With r²SCAN, we obtain for GaZnMo4C2 (space group P-6m2) a spectral reflectance R(λ) at 450 nm of 46 %, a spectral reflectance R(λ) at 550 nm of 46 %, a spectral reflectance R(λ) at 633 nm of 51 % and a spectral reflectance R(λ) at 650 nm of 52 %.